Simulation summary

Formula, Case, Functional, Remark, Result
non-crystalline InGaZnO4, "Ga atom (neighbours O at 1.90, 1.94, 1.98 and 1.98 Å; H at 1.61 Å; nearest metal In at 2.97 Å; 1.61 Å from the defect) at an O vacancy holding one H (charge -1; as H on metal; the missing O was bonded to 2 In, 1 Ga and 1 Zn; nearest metals In at 2.1 Å, Ga at 2.1 Å, Zn at 2.2 Å, In at 2.3 Å and Zn at 3.3 Å)", HSE06 on r2SCAN geometries, "such values missed their lab check; a learned potential made the glass; it may ionize in a larger cell; metals trap two of the electrons, and in HSE06 such forms are almost never as stable as charge +1", ⁷¹Ga C_Q 14.3 MHz; quadrupole asymmetry parameter η 0.70
non-crystalline Ga2O3, "Ga atom (bonded to 5 O; 3.99 Å from the defect) at interstitial H (charge -1; as H on metal; nearest metals Ga at 1.6 Å, Ga at 2.5 Å, Ga at 2.6 Å, Ga at 2.8 Å and Ga at 3.7 Å)", DFT-r2SCAN, such values missed their lab check; a learned potential made the glass; usually not the lowest form at this charge; includes a lasting rearrangement of the glass, ⁷¹Ga C_Q -11.5 MHz; quadrupole asymmetry parameter η 0.80
amorphous In-Ga mixed oxide with a molar In-to-Ga ratio of 2:1, "Ga atom (bonded to 4 O; 3.28 Å from the defect) at an O vacancy holding two H (charge +2; as one H on metal and a hydroxyl; the missing O was bonded to 3 In and 1 Ga; nearest metals In at 2.1 Å, Ga at 2.1 Å, In at 2.4 Å, In at 2.6 Å and In at 3.3 Å)", DFT-r2SCAN, such values missed their lab check; a learned potential made the glass, ⁷¹Ga C_Q 16.8 MHz; quadrupole asymmetry parameter η 0.43
"amorphous mixed oxide of indium, gallium and zinc in the atomic proportions 1:3:2", "Ga atom (bonded to 5 O; to 4 O without the defect; 3.90 Å from the defect) at an O vacancy holding one H (charge +1; as H on metal; the missing O was bonded to 3 Ga; nearest metals Ga at 1.7 Å, Ga at 2.0 Å, Ga at 2.2 Å, Ga at 3.5 Å and Ga at 3.5 Å)", HSE06 on r2SCAN geometries, "such values missed their lab check; a learned potential made the glass; the sign means little, as η is near 1", ⁷¹Ga C_Q 25.7 MHz